Computed values

At the DFT (PBEsol) level, a (11-20) slab of CdMgTe2 (space group P3m1) (film thickness 4.6 Å) shows an E_vac − E_CBM of 3.32 eV. At the DFT (PBE) level, a neutral C interstitial defect (C_i) in R8 Ge (32-atom simulation cell) shows a largest displacement magnitude among host-lattice atoms of 0.858 angstrom. According to GW (G0W0 from PBE), Mo3Se2S4 (space group P1) has a computed bandgap energy of 1.08 eV. At the vdW-DF-cx level, a (0 1 0) slab of SnSi2CGe2 (space group Imm2) (film thickness 7.7 Å) (remark: doubtful: it includes the strain energy of another functional's geometry) shows a surface formation energy of 1.11 J/m2. At the PET-MAD-S 1.6 (machine-learned potential) level, In2Al2As3Sb (space group Pm) shows a Voigt–Reuss–Hill shear modulus of 29.08 GPa, an isotropic Young's modulus in the Voigt–Reuss–Hill (VRH) scheme of 74.71 GPa, a max. Γ phonon freq. (computed cell) of 339.2 cm^-1, a Voigt-Reuss-Hill Poisson ratio ν_VRH of 0.285, a Vickers hardness (empirical model) of 4.390 GPa and a longitudinal sound velocity v_l (polycrystalline) of 4.465 km/s. At the r2SCAN meta-GGA level, a (001) thin film of YNi (approx. thickness 11 Å, Al instead of the outermost Ni) shows a WF of 3.48 eV. At the DFT-LDA level, NbWS4 (space group Cm) shows a density of states within about 0.2 eV of the Fermi energy of 0.469 states/eV per atom. According to DFT (PBEsol), a neutral B interstitial defect (B_i) in CoNi3Al4 (space group Im-3m) (32-atom simulation cell) has a density of states within about 0.4 eV of the Fermi energy of 0.491 states/eV per atom. According to r2SCAN+D3(BJ), In2TeSe (space group Pmn21) has a formation energy of -0.55 eV atom⁻¹. At the r2SCAN meta-GGA level, a (11-20) thin film of Bi (thickness t ≈ 14 Å) shows a WF of 4.12 eV. According to DFT (PBEsol), a (1 0 0) slab of PdAg2 (space group C2/m) (film thickness 4.2 Å) has a surface formation energy of 1.58 J/m2. According to PET-OMat-S (machine-learned potential), a (1 0 0) slab of MgGaN (space group P4/nmm) (film thickness 6.3 Å) has a surface formation energy of 1.08 J/m2. At the r2SCAN meta-GGA level, HfZrCN (space group R3m) shows a density of states within about 0.2 eV of the Fermi energy of 0.232 states/eV per atom and a ⟨v_F⟩ of 8.777 10⁵ m/s. At the r2SCAN meta-GGA level, Pt2Si (space group I4/mmm) shows a density of states within about 0.2 eV of the Fermi energy of 0.240 states/eV per atom and a ⟨v_F⟩ of 11.14 10⁵ m/s. According to DFT (PBE), InAs has a lattice constant a of 6.190 angstrom, a ρ of 5.313 g/cc, a mean NN distance of 2.681 angstrom and an average distance between In and its 4 nearest neighbours of 2.681 angstrom. Measurements on it find a = 6.036 Å (zincblende) and a density of 5.68 g/cm³ (300 K). At the DFT (PBEsol) level, TaNbV2O10 (space group P1) shows a compression modulus of 142 GPa. At the PBE0@PBE level, HfSnS4 (space group I41/a) shows a computed bandgap energy of 1.66 eV. At the DFT (PBEsol) level, B4N3P (space group P3m1) shows a frequency of the lowest Γ-point optical mode (negative values denote imaginary frequencies) of 217.0 cm^-1. At the DFT (PBEsol) level, a (0 0 1) slab of orthorhombic YCrO3 (film thickness 10.4 Å) (remark: not the ground state) shows an E_vac − E_CBM of 3.45 eV. According to DFT (PBE), the (110) surface of zinc-blende InP (space group F-43m) (12.6 Å film) has a mean NN distance of 2.558 angstrom, a slab thickness d between the centres of the outermost atoms of 11.00 angstrom and a shortest interatomic distance d_min of 2.539 angstrom. According to PET-OMat-S (machine-learned potential), HfZrO4 (space group Pmmn) has an atomic volume of 11.4 Å^3/atom. According to DFT (PBE), a (100) film of WGeSi (about 8 Å thick) has a WF of 4.83 eV. At the CHGNet 0.3.0+D3(BJ) (machine-learned potential) level, a free-standing 2D crystal of WMoO4 (space group Cm) (layer count 1) shows a cleavage energy of 0.35 J/m2. According to DFT (PBEsol), ErTaO4 (space group I-4m2) has a computed bandgap energy of 0.00 eV. According to DFT (PBEsol), MgZn3F8 (space group Immm) has a compression modulus of 107 GPa. According to PBE0+D3(BJ)-ATM, a neutral O-site vacancy (V_O) (next to 1 Ga and 2 Sc) in GaScO3 (space group Cm) (30-atom simulation cell) has a computed largest eigenvalue gap in the neighborhood of the Fermi level of 3.578 eV and a computed HOMO-LUMO gap of 3.578 eV. According to PBE+D4, the (11-20) surface of InGaN2 (space group P3m1) (8.4 Å film) has an E_vac − E_CBM of 4.59 eV. According to r2SCAN meta-GGA, a neutral native Se interstitial (Se_i) in marcasite-type CuSe2 (24-atom simulation cell) has a density of states within about 0.4 eV of the Fermi energy of 0.437 states/eV per atom. At the DFT (PBE) level, a (0 1 0) slab of Ge2Sc2Se2Te3 (space group Cm) (film thickness 5.7 Å) shows an E_vac − E_CBM of 3.54 eV. According to DFT (PBE), a (1 0 0) slab of RuIrNiSi6 (space group Imm2) (film thickness 7.8 Å) has a WF of 4.89 eV. According to DFT (PBE), a (1 0 0) slab of Pd2GeSi (space group P21) (film thickness 9.8 Å) (remark: doubtful: it includes the strain energy of another functional's geometry) has a surface formation energy of 0.62 J/m2. At the SevenNet-0 (machine-learned potential) level, Th4O4SeS3 (space group I4mm) shows a compression modulus of 120 GPa.